First-principles data

NiCuAu4 (space group C2/m) was studied in r2SCAN meta-GGA, where its absolute value of the spin moment μ_S at the Ni site (SOC included) equals 0.68 μB and its total spin magnetization with SOC equals 0.68 μB per formula unit.
SrCrSn(PO4)3 (space group R-3) was studied in r2SCAN+U, where its absolute value of the spin moment μ_S at the Cr site (SOC included) equals 2.44 μB.
CoIr7 (space group Fm-3m) was studied in r2SCAN meta-GGA, where its absolute value of the spin moment μ_S at the Co site (SOC included) equals 2.20 μB and its total spin magnetization with SOC equals 3.07 μB per formula unit.
Within r2SCAN meta-GGA, Sr2PtScO6 (space group C2/m) is found to have an absolute value of the spin moment μ_S at the Pt site (SOC included) of 0.06 μB and a total spin magnetization with SOC of 0.18 μB per formula unit.
KCuPuBr5 (space group C2/c) was studied in r2SCAN+U, where its absolute value of the spin moment μ_S at the Pu site (SOC included) equals 4.68 μB and its total spin magnetization with SOC equals 4.86 μB per formula unit.
Within r2SCAN+U, CoIrF6 (space group R-3) is found to have an absolute value of the spin moment μ_S at the Co site (SOC included) of 2.62 μB.
Within r2SCAN+U, FrK2CrO4 (space group I-42m) is found to have an absolute value of the spin moment μ_S at the Cr site (SOC included) of 0.78 μB and a total spin magnetization with SOC of 1.00 μB per formula unit.
Within r2SCAN meta-GGA, CrPd5Te (space group P4/mmm) is found to have an absolute value of the spin moment μ_S at the Cr site (SOC included) of 3.57 μB.
Eu3Os2O10 (space group C2/m) was studied in r2SCAN meta-GGA, where its absolute value of the spin moment μ_S at the Eu site (SOC included) equals 6.13 μB and its total spin magnetization with SOC equals 18.93 μB per formula unit.
ScCmGe2O7 (space group C2) was studied in r2SCAN meta-GGA, where its magnitude of the Cm spin magnetic moment with spin-orbit coupling equals 6.19 μB and its total spin magnetization with SOC equals 6.83 μB per formula unit.
Li2SrUTe4 (space group P2/m) was studied in r2SCAN+rVV10, where its absolute value of the spin moment μ_S at the U site (SOC included) equals 2.02 μB.
ThCrB4 (space group Pbam) was studied in r2SCAN meta-GGA, where its absolute value of the spin moment μ_S at the Cr site (SOC included) equals 1.48 μB.
LiIrTeO6 (space group P-31c) was studied in r2SCAN meta-GGA, where its absolute value of the spin moment μ_S at the Ir site (SOC included) equals 0.70 μB.
Ac2Mn2As2O3 (space group I4/mmm) was studied in r2SCAN meta-GGA, where its absolute value of the spin moment μ_S at the Mn site (SOC included) equals 3.64 μB, its absolute value of the spin moment μ_S at the As site (SOC included) equals 0.15 μB and its total spin magnetization with SOC equals 8.00 μB per formula unit.
Within r2SCAN+U, Bi25FeO39 (space group R3) is found to have an absolute value of the spin moment μ_S at the Fe site (SOC included) of 3.76 μB and a total spin magnetization with SOC of 4.99 μB per formula unit.
FeRuIrSi (space group F-43m) was studied in r2SCAN meta-GGA, where its absolute value of the spin moment μ_S at the Fe site (SOC included) equals 3.31 μB, its absolute value of the spin moment μ_S at the Ru site (SOC included) equals 0.74 μB, its absolute value of the spin moment μ_S at the Ir site (SOC included) equals 0.47 μB and its total spin magnetization with SOC equals 4.55 μB per formula unit.
Within r2SCAN+U+rVV10, CsCuPuCl6 (space group C2) is found to have an absolute value of the spin moment μ_S at the Pu site (SOC included) of 3.68 μB and a total spin magnetization with SOC of 3.85 μB per formula unit.
Within r2SCAN meta-GGA, Sr2CuUS5 (space group Cmc2_1) is found to have an absolute value of the spin moment μ_S at the U site (SOC included) of 1.11 μB.
Ba2NpZrO6 (space group C2/m) was studied in r2SCAN meta-GGA, where its absolute value of the spin moment μ_S at the Np site (SOC included) equals 2.44 μB.
Within r2SCAN meta-GGA, Mn2NiPt8 (space group C2/m) is found to have an absolute value of the spin moment μ_S at the Mn site (SOC included) of 3.98 μB, an absolute value of the spin moment μ_S at the Ni site (SOC included) of 0.98 μB and a total spin magnetization with SOC of 1.44 μB per formula unit.
Eu6OsO12 (space group R-3) was studied in r2SCAN meta-GGA, where its absolute value of the spin moment μ_S at the Eu site (SOC included) equals 5.93 μB, its absolute value of the spin moment μ_S at the Os site (SOC included) equals 0.87 μB and its total spin magnetization with SOC equals 37.75 μB per formula unit.
MgFeNpO6 (space group P-31c) was studied in r2SCAN+U, where its absolute value of the spin moment μ_S at the Fe site (SOC included) equals 4.04 μB.
LaNpSn6 (space group P4/mmm) was studied in r2SCAN meta-GGA, where its absolute value of the spin moment μ_S at the Np site (SOC included) equals 3.62 μB.
Within r2SCAN meta-GGA, Cs4AmO4 (space group C2/m) is found to have an absolute value of the spin moment μ_S at the Am site (SOC included) of 4.41 μB and a total spin magnetization with SOC of 4.84 μB per formula unit.
Ba4NpSe6 (space group R-3c) was studied in r2SCAN+rVV10, where its absolute value of the spin moment μ_S at the Np site (SOC included) equals 2.88 μB and its total spin magnetization with SOC equals 2.87 μB per formula unit.
Within r2SCAN meta-GGA, K2IrS2 (space group Immm) is found to have an absolute value of the spin moment μ_S at the Ir site (SOC included) of 0.15 μB.
Within r2SCAN meta-GGA, HfMoMn (space group Imma) is found to have an absolute value of the spin moment μ_S at the Hf site (SOC included) of 0.15 μB and an absolute value of the spin moment μ_S at the Mn site (SOC included) of 2.53 μB.
Within r2SCAN meta-GGA, BiCuIO6 (space group C2/c) is found to have an absolute value of the spin moment μ_S at the Cu site (SOC included) of 0.68 μB.
V3PtC (space group Imma) was studied in r2SCAN meta-GGA, where its absolute value of the spin moment μ_S at the V site (SOC included) equals 0.65 μB.
Within r2SCAN+rVV10, Tl8USe6 (space group R-3) is found to have an absolute value of the spin moment μ_S at the U site (SOC included) of 1.86 μB.
Within r2SCAN meta-GGA, YbNiC2 (space group Amm2) is found to have an absolute value of the spin moment μ_S at the Yb site (SOC included) of 0.22 μB and a total spin magnetization with SOC of 0.23 μB per formula unit.
Cs3Fe2I8 (space group C2/m) was studied in r2SCAN+U+rVV10, where its absolute value of the spin moment μ_S at the Fe site (SOC included) equals 3.69 μB.